Simulation summary

Cd substituting for Al (site 1 of 3) in TiRu6Al5 [C2/m] (1 in 15) was studied in HSE, where its energy of substitution equals 3.36 eV.
In experiments on AgInO2 (R-3m), the band gap is 1.92 eV (α, delafossite). Within HISS, delafossite silver indium oxide [No. 166] is found to have a calculated widest gap in the density of states around E_F of 2.432 eV and a calculated highest occupied to lowest unoccupied eigenvalue gap of 2.432 eV.
A neutral Y vacancy (next to 4 Bi and 2 Sb) in Y4SbBi3 [P2/c] (32-atom cell) was studied in r²SCAN, where its density of states within about 0.4 eV of the Fermi energy equals 0.298 states/eV per atom.
Within HSE, the neutral point defect Vac_Ti (site 2 of 2) in Ti2VMo5N4 [No. 25] (24 atoms per supercell, pure elements as reference) (remark: doubtful: it includes the strain energy of another functional's geometry) is found to have a formation energy E_f of 3.89 eV.
Within AM05, LaYAuSi3 [Fmmm] is found to have a density of states within about 0.4 eV of the Fermi energy of 0.353 states/eV per atom.
SnSi4C2Ge3 [Cm] was studied in GFN1-xTB (tight binding), where its density of states within about 0.4 eV of the Fermi energy equals 0.218 states/eV per atom.
Within GGA-PBEsol, ZrIrP(100) surface [No. 62] (d_slab = 6.5 Å) is found to have a surface energy σ of 2.61 J m-2.
Within r²SCAN, LaAu3Al3(010) surface [No. 59] (d_slab = 10.6 Å) is found to have a surface energy σ of 1.35 J m-2.
Within HSE06+D3(BJ), HfTa2Pt2S10 [No. 2] is found to have a density of states within about 0.4 eV of the Fermi energy of 0.234 states/eV per atom.
Within PET-MAD-S 1.6 (machine-learned potential), ordered Nb3Al0.5Ga0.5 [No. 200] is found to have a formation enthalpy of -0.24 eV atom⁻¹.
MgVO3(010) surface [No. 63] (d_slab = 10.1 Å) was studied in HSE, where its ionization energy equals 6.66 eV.
Within GAM, MgCu2SiSe4(100) surface [No. 121] (d_slab = 14.2 Å) (remark: doubtful: it includes the strain energy of another functional's geometry) is found to have a surface energy σ of 0.62 J m-2.
Within PET-OMAD-S (machine-learned potential), AgGa2Al3 [No. 12] is found to have a formation enthalpy of 0.00 eV atom⁻¹.
Within GAM, Cs4CaF5(001) surface [No. 87] (d_slab = 9.0 Å) is found to have a WF of 2.02 eV.
YPtPdIn(110) surface [No. 216] (d_slab = 4.7 Å) was studied in r²SCAN, where its density of states within about 0.2 eV of the Fermi energy equals 0.494 states/eV per atom.
Sc3Ir2Co [P-3m1] was studied in r²SCAN, where its unit-cell edge length a equals 4.520 Å and its c-axis lattice parameter equals 11.07 Å.